Task: estimate the DFT-r2SCAN result for CeNF in R-3m (+3.6% shear strain between [1-100] and [0001]) (remark: doubtful).
Answer: electron effective mass 6.46 m_e

Q: What does DFT-r2SCAN give for tetragonal Ba3ZnAs2O in P4/mmm, #123 (under 2 GPa pressure)?
A: The electron effective mass is 0.45 m_e.